DFT results

Q: What does r2SCAN on HSE06 geometries give for N on O's site in MgO (Fm-3m) (charge +2, spin 1/2, about C2v symmetry, nucleus: Mg with 6 O at 2.04 to 2.29 Å, 3.06 Å from the atom with the most spin, mean of 2 alike) (remark: this charge is never the stable one; the isotropic part lacks core polarization)?
A: The isotropic ²⁵Mg hyperfine coupling a is -1.67 MHz and the axial ²⁵Mg hyperfine coupling b (A∥ = a + 2b) is -0.34 MHz.